DFT results

According to r2SCAN molecular dynamics, the recoil ejection of SiI from the surface of H/Si(100)-(2×1) (1 H per dimer atom, then H → I at 1.7 nm⁻²) (kick along the outward normal to the group SiI as a whole, which has 3 Si-Si bonds to the surface and whose Si lies 2.28 Å below the highest atom, 1.18 nm² cell at 0 K, one trajectory after a recoil of 31.24 eV, the departing fragment being the kicked atoms with any ligands that hung on them, less any that have broken away) has a perpendicular kinetic energy of the ejecting fragment, t = 62.64 fs of 21.84 eV and a perpendicular kinetic energy of the ejecting fragment, t = 72.18 fs of 21.10 eV.

At the r2SCAN molecular dynamics level, the recoil ejection of Hf from the surface of (-111) surface of monoclinic HfO2, originally clean, then Br-substituted (O replaced by 2 Br, 3.1 per nm²) (kick along the outward normal to the Hf atom, which has 5 Hf-O and 2 Hf-Br bonds to the surface and lies 2.43 Å below the highest atom, 1.31 nm² cell at 0 K, one trajectory after a recoil of 18.24 eV, the departing fragment being the kicked atoms with any ligands that hung on them, less any that have broken away) (remark: may be off, as the trajectory didn't conserve energy well) shows a perpendicular kinetic energy of the ejecting fragment, t = 13.35 fs of 16.03 eV, a perpendicular kinetic energy of the ejecting fragment, t = 24.68 fs of 12.34 eV, a perpendicular kinetic energy of the ejecting fragment, t = 40.73 fs of 8.04 eV, a perpendicular kinetic energy of the ejecting fragment, t = 58.73 fs of 5.01 eV, a perpendicular kinetic energy of the ejecting fragment, t = 85.73 fs of 2.35 eV and a perpendicular kinetic energy of the ejecting fragment, t = 121.73 fs of 1.19 eV.